Simulation summary

tetragonal Na2PbSCl2 (space group I4/mmm) by DFT-r2SCAN -> electronic contribution to the dielectric constant 5.84, lowest optic-mode frequency ω_opt,min 40 cm^-1, max. Gamma-point phonon frequency (incl. LO/TO splitting) 259 cm^-1
cubic BaSrHfZrO6 (space group F-43m) by DFT-HSE06 -> magnetization M 0.00 μ_B/atom
monoclinic Ba3TaCuAs4 (space group P2_1/m) by DFT-HSE06 -> computed minimum direct band gap 1.36 eV, density 5.72 g/cm3, energy relative to competing phases 6 meV atom⁻¹
tetragonal TlVOF4 (space group P4) by DFT-HSE06 -> computed minimum direct band gap 3.89 eV, computed band gap with SOC 3.81 eV